Simulation summary

crystal, system, functional, remark, result
a-HfO2 slab with 6.7 surface OH per nm², "reaction C4H11O3Si* + H* → Si(nBu)(OH)3 at a full inhibitor layer of butyltrihydroxysilane (bound by Si(nBu)(OH)3 + OH* → SiC4H11O3* + H2O; 4.2 per nm²), 1.19 nm² cell", rev-vdW-DF2//r²SCAN+rVV10, r2SCAN+rVV10 missed its lab check on layers' densities and losses; one patch of a glass that a learned potential made; the reference surface relaxed to a lower form, kinetic barrier 0.77 eV; reaction energy excluding product desorption 0.21 eV; ΔEr (gaseous product desorbed) 2.13 eV; by-product desorption energy 1.92 eV
"TiN (100), bare", "reaction Mo(cht)(CO)3 → Mo(cht)(CO)2* + CO* (and then CO leaves to the gas; Mo(cht)(CO)3 = tricarbonyl(cycloheptatriene)molybdenum) at a full inhibitor layer of ethanol (bound by EtOH → C2H5O* + ½ H2; 6.7 per nm²), 1.78 nm² cell", optB88-vdW//r²SCAN+rVV10, "not checked against measurements; a higher saddle may lie on the way; from a constrained structure, not a true saddle; its electronic state is in doubt", transition-state energy relative to the adsorbed state 2.38 eV